crystal & system & method & remark & result \\
\hline
SiOCH, modeled as methylated amorphous SiO$_2$ with 2.8 Si-CH$_3$ and 1.4 OH per nm² & reaction O-H* + AlHMe2 → O-AlHMe* + CH4 (AlHMe2 = hydridodimethylaluminium), in-plane cell area 1.45 nm², pressure of the gas 10 Pa & transition-state theory on ωB97M-V//r2SCAN+rVV10 & r2SCAN+rVV10 missed its lab check on sticking probabilities; one patch of a glass that a learned potential made; the slab may have a lower form; with estimated vibrations & log10 of the rate constant from the adsorbed state in s⁻¹ at 250 °C 7.2 \\
vacancy-compensated In-doped Pca2₁ HfO$_2$, In on 18.8% of cation sites and vacancies on 4.69% of O sites & relaxed lattice parameters and positions (zero stress), one Hf$_{26}$In$_6$O$_{61}$ SQS, no configurational averaging & DFT-HSE06 & not checked against measurements; the polar phase is strongly distorted & cell length a 5.217 Å; cell length b 5.073 Å; unit-cell parameter c 5.103 Å \\
hydrogen-terminated Si(001)-2×1 surface, in-plane strain +1.5% (positive = tensile) & reaction H* + H* → H2(g) (recombinative desorption) at the two atoms of one dimer (Si-H and Si-H), cell cross-section 2.44 nm² parallel to the surface & HSE06-D3(BJ)//r2SCAN+rVV10 with a CCSD(T) cluster correction & r2SCAN+rVV10 missed its lab check on barriers & reaction barrier 2.87 eV; E$_b$,rev referenced to the adsorbed products 0.74 eV \\
ZrO$_2$ with the monoclinic P21/c structure, Gd acceptors on 6.25% of the cation sublattice, O-site vacancies (1.56%) providing charge compensation & ε$_{xx}$ = ε$_{yy}$ = +2% referred to the polar phase's (111) plane, this phase's own lowest-energy orientation, one SQS realization, Zr$_{30}$Gd$_2$O$_{63}$ & DFT-PBEsol & not checked against measurements & mean static dielectric constant at fixed strain 21.8; strain-clamped static relative permittivity normal to the film, long axis at about 55° and twofold axis at about 55° to the normal, which lies in the obtuse angle 22.3; direction-averaged optical permittivity 5.38; smallest principal component of the clamped static dielectric tensor 18.5; intermediate principal static dielectric constant at constant strain 23.1; largest principal static relative permittivity ε^S 23.7 \\